Computed values

Compound & Space group & System & Theory & Length of lattice vector a [Å] & b-axis lattice constant [Å] & Length of lattice vector c [Å] & Average distance from the dopant site to its 4 nearest neighbors [Å] & ΔV/V (per-atom volumes) [%] \\
\hline
ordered Ga$_{0.25}$Al$_{0.75}$P$_{0.25}$As$_{0.75}$ & Amm2, no. 38 & substitutional Pb on the Al site (PbAl) (next to 4 As), on 1 of 18 sublattice sites & DFT (r2SCAN) & 4.005 & 7.996 & 11.31 & 2.723 & 1.813 \\